{"formula": "trigonal Sr6Ru3O14 (strontium ruthenium oxide)", "sg": "P3", "case": "osmium atom occupying a ruthenium lattice site (site 2 of 3), 1/6 substitution", "xc": "v2-sregTM", "remark": "not the ground state", "density of states within about 0.4 eV of the Fermi level [states/eV per atom]": 0.227, "spin polarisation near the Fermi level [%]": -70.02, "net spin moment of the cell [μB]": 12, "largest spin moment on one atom [μB]": 1.899}
{"formula": "orthorhombic AlGa3P3As", "sg": "Pmm2", "case": "neutral arsenic antisite on the phosphorus site (site 4 of 6), 32-site supercell", "xc": "DFT (r2SCAN)", "mean outward shift of the defect site's first shell of neighbours [Å]": 0.056, "largest shift of a host atom [Å]": 0.060}
{"formula": "MgMnRhPt", "case": "(110) film, about 9 Å thick, with Li for the outermost Mg", "xc": "HISS", "remark": "doubtful", "work function [eV]": 3.93}
{"formula": "rhombohedral K5CuSb2 (potassium copper antimonide)", "sg": "R-3m", "case": "(10-10) surface plane, 8.5 Å thin film", "xc": "DFT (r2SCAN)", "work function [eV]": 2.48}
{"formula": "monoclinic Lu4Al3GaC4 (lutetium aluminum gallium carbide)", "sg": "Cm", "xc": "r²SCAN+SOC", "density of states within about 0.4 eV of the Fermi level [states/eV per atom]": 0.115}
{"formula": "rhombohedral SrCa2Mg9 intermetallic", "sg": "R-3m", "xc": "DFT (r2SCAN)", "density of states within about 0.4 eV of the Fermi level [states/eV per atom]": 0.560}
{"formula": "monoclinic MgScZn3 intermetallic", "sg": "P2_1/m", "xc": "DFT (r2SCAN)", "lattice constant a [Å]": 3.172, "lattice constant b [Å]": 4.342, "lattice constant c [Å]": 12.70}
{"formula": "monoclinic Ta2Pd4Au3 intermetallic", "sg": "C2/m", "xc": "r²SCAN+SOC", "remark": "doubtful: it includes the strain energy of another functional's geometry", "energy of formation [eV per atom]": -0.36}